Q: What does r2SCAN+rVV10 give for a single SnSe2 sheet on a polar monolayer In2Te3 substrate of the α-In2Se3 structure type (2×2 on √3×√3R30° cells, polar layer strained, change on switching the dipole from away from SnSe2 to toward it) (remark: not checked against measurements; rough, as the gap is nearly or fully closed)?
A: The energy change per unit area is 0.33 meV/Å², the change in the electrostatic potential jump across the slab (upper minus lower vacuum) is 1.639 V, the change in the SnSe2 valence band edge measured from the polar layer's valence band edge is -0.665 eV and the change in the interlayer electrostatic potential offset (mean over SnSe2 atoms minus mean over polar-layer atoms) is 0.680 V.

Task: estimate the rev-vdW-DF2 result for monolayer SnS2 on a polar monolayer of α-In2Se3-type Ga2Se3 (1×1 on 1×1 cells, the polar layer strained to fit, as the polar layer's dipole switches from away from SnS2 to toward it) (remark: not checked against measurements; rough, as the gap is nearly or fully closed; sensitive to the choice of valence shells).
Answer: energy change per unit area -0.47 meV/Å²